First-principles data

According to DFT (LDA), polar orthorhombic HfO₂ (space group 29) with cation-site Lu at 6.25% and compensating O vacancies on 1.56% of the O sublattice (coherent with the (001) plane of the polar phase at 0% biaxial strain, in its own most stable orientation, one SQS supercell (Hf₃₀Lu₂O₆₃)) (remark: not checked against measurements) has an energy relative to the polar Pca21 film of 0.0 meV per formula unit. At the DFT-r2SCAN level, tetragonal P42/nmc ZrO₂ with Ce substituting 12.5% of the cations (coherent with the (001) plane of the polar phase at 0% biaxial strain, in its own most stable orientation, one SQS supercell (Zr₂₈Ce₄O₆₄)) (remark: the same calculation in r2SCAN+rVV10 missed its lab check) shows an energy relative to the polar Pca21 film of 17.6 meV per formula unit.